When BaPbZn2O2S2 (space group P3m1, #156) is calculated with rev-vdW-DF2, the bulk modulus is 65 GPa. We ran DFT (PBEsol) on Ga2O6BrCl (space group R3m, #160) and found that its bulk modulus is 17 GPa. We ran PET-MAD-S 1.6 (machine-learned potential) on CaInAlF6 (space group P312, #149) and found that its bulk modulus is 37 GPa. We ran DFT (PBEsol) on Pt3Ni3Mg2 (space group Pmmm) (on the lattice of Pt3Ni3Zn2) and found that its bulk modulus is 217 GPa. When Cd4STe3 (space group P3m1) is calculated with r2SCAN meta-GGA, the bulk modulus is 43 GPa. When ScIn3AlN5 (space group Imm2, #44) is calculated with SevenNet-l3i5 (machine-learned potential), the bulk modulus is 135 GPa. We ran DFT (PBEsol) on ScTa2Ga4 (space group I4/mmm, #139) (in the unit cell of ScV2Ga4) and found that its bulk modulus is 217 GPa. We ran SevenNet-0 (machine-learned potential) on CrCo8 (space group I4/mmm, #139) and found that its bulk modulus is 123 GPa. When PdAgF4 (space group C2/m, #12) is calculated with PET-OMat-S (machine-learned potential), the bulk modulus is 54 GPa. We ran DFT (PBEsol) on CaGaAsO (space group P6_3mc, #186) and found that its bulk modulus is 67 GPa. When LiAgGa2Se4 (space group I-4, #82) is calculated with MACE-MPA-0 (machine-learned potential), the bulk modulus is 38 GPa. We ran DFT (PBEsol) on AlPS2Se2 (space group P1) and found that its bulk modulus is 23 GPa. When LaNi2O4 (space group I41/a) is calculated with r2SCAN meta-GGA, the bulk modulus is 169 GPa. We ran PET-OMAD-S (machine-learned potential) on LuLiSn2 (space group P4/nmm, #129) (in the unit cell of LuZnSn2) and found that its bulk modulus is 57 GPa. We ran EAM (force field) on AuAg4 (space group Immm, #71) and found that its bulk modulus is 109 GPa. When ordered CaIn0.8Al0.2 (space group P4/mmm, #123) is calculated with PET-OMAD-S (machine-learned potential), the bulk modulus is 38 GPa.